Calculated properties

Crystal & Symmetry & experiment & Method & Result \\
\hline
As2 Sn2 Sr1 & R-3m & - & r2SCAN+rVV10 & D_calc 5.73 g/cm^3; energy above the convex hull of competing phases -30 meV atom⁻¹; atomisation energy per atom 3.65 eV per atom; total DOS at the Fermi energy 0.02 per eV per atom \\
Cl3 Na1 V1 & Cmcm & - & r2SCAN+U+rVV10 & D_calc 2.49 g/cm^3; energy above the convex hull of competing phases 128 meV atom⁻¹ \\
Ba2VWO6 & Fm-3m & - & r2SCAN & D_calc 7.63 g/cm^3; atomisation energy per atom 6.29 eV per atom \\
Sn & P6122 & Sn (I41/amd): cohesive energy = 3.12 eV per atom (sublimation energy); Sn (white (β), I41/amd): density = 7.28 g/cm³ (298 K) & PBE & D_calc 4.98 g/cm^3; atomisation energy per atom 3.14 eV per atom \\
Co1 Mg1 Se2 & R3m & - & r2SCAN+rVV10 & D_calc 4.24 g/cm^3; energy above the convex hull of competing phases 80 meV atom⁻¹; atomisation energy per atom 3.86 eV per atom \\
Bi1 Br1 O2 Sr1 & C2/m & - & PBE & D_calc 6.13 g/cm^3; energy above the convex hull of competing phases 19 meV atom⁻¹; atomisation energy per atom 4.27 eV per atom \\
H3 La1 Pt1 & Cmcm & - & r2SCAN & D_calc 9.35 g/cm^3; energy above the convex hull of competing phases 44 meV atom⁻¹; atomisation energy per atom 3.98 eV per atom; total DOS at the Fermi energy 0.36 per eV per atom \\
Fe1 K3 O5 & I4/mcm & - & r2SCAN+U & D_calc 2.77 g/cm^3; energy above the convex hull of competing phases 141 meV atom⁻¹ \\
KCuCoS3 & Cmcm & - & PBE & D_calc 3.69 g/cm^3; energy above the convex hull of competing phases 153 meV atom⁻¹; atomisation energy per atom 3.55 eV per atom; total DOS at the Fermi energy 0.66 per eV per atom \\
CuReO4 & P2/c & CuReO4 (phase not stated): density = 5.7 g/cm³ & r2SCAN & D_calc 7.97 g/cm^3; energy above the convex hull of competing phases -6 meV atom⁻¹; atomisation energy per atom 5.24 eV per atom \\
Fe1 Si1 Tb1 & P4/nmm & - & PBE & D_calc 7.53 g/cm^3; energy above the convex hull of competing phases -42 meV atom⁻¹; total DOS at the Fermi energy 0.99 per eV per atom \\
Ce1 Cu1 N1 Te1 & P4/nmm & - & r2SCAN & D_calc 7.41 g/cm^3; energy above the convex hull of competing phases -4 meV atom⁻¹; atomisation energy per atom 4.88 eV per atom \\
Hf2Zr3Sn2Sb2 & Cmcm & - & r2SCAN+rVV10 & D_calc 9.41 g/cm^3; atomisation energy per atom 5.56 eV per atom; total DOS at the Fermi energy 0.341 per eV per atom \\
ordered Hg0.8Cd0.2O & C2 & - & r2SCAN+rVV10 & D_calc 10.70 g/cm^3; atomisation energy per atom 2.47 eV per atom \\
Mg4 Ni3 Zn3 & P63/mmc & - & r2SCAN & D_calc 5.19 g/cm^3; energy above the convex hull of competing phases 6 meV atom⁻¹; atomisation energy per atom 2.75 eV per atom; total DOS at the Fermi energy 0.40 per eV per atom \\
Cr2 Fe1 K1 O8 & C2/m & - & r2SCAN+U & D_calc 2.99 g/cm^3; energy above the convex hull of competing phases -27 meV atom⁻¹ \\
Au1 Be1 Ge1 Nb5 & Fmmm & - & r2SCAN & D_calc 9.39 g/cm^3; atomisation energy per atom 5.69 eV per atom; total DOS at the Fermi energy 0.73 per eV per atom \\
B10 Cr4 Si2 V3 & Cmmm & - & PBE & D_calc 5.46 g/cm^3; energy above the convex hull of competing phases 15 meV atom⁻¹; atomisation energy per atom 6.06 eV per atom; total DOS at the Fermi energy 0.40 per eV per atom \\
Fe6 Li7 O13 & R-3 & - & r2SCAN+U & D_calc 4.23 g/cm^3 \\
Co1 F6 Fe1 & R-3 & - & PBE & D_calc 3.49 g/cm^3; energy above the convex hull of competing phases 4 meV atom⁻¹; atomisation energy per atom 4.08 eV per atom \\
rhombohedral YOF & R-3m & density = 5.23 g/cm³ (rhombohedral, powder, X-ray density, X-ray diffraction) & r2SCAN & D_calc 5.23 g/cm^3; energy above the convex hull of competing phases -28 meV atom⁻¹; atomisation energy per atom 6.82 eV per atom \\
Fe2 O6 Sb1 V1 & P1 & - & r2SCAN+U & D_calc 5.67 g/cm^3; energy above the convex hull of competing phases 41 meV atom⁻¹ \\
Ge1 Te1 & R-3m & Ge1 Te1 (R3m): density = 6.14 g/cm³ & r2SCAN+D4 & D_calc 5.76 g/cm^3; energy above the convex hull of competing phases -36 meV atom⁻¹ \\
Sc5B6C6 & P-31m & - & PBE & D_calc 3.82 g/cm^3; energy above the convex hull of competing phases 59 meV atom⁻¹; atomisation energy per atom 6.72 eV per atom; total DOS at the Fermi energy 0.23 per eV per atom \\